HSE06 hybrid DFT run on YSc4GaN6 (P3m1), on the lattice of YSc4InN6 finished: calculated band gap = 1.32 eV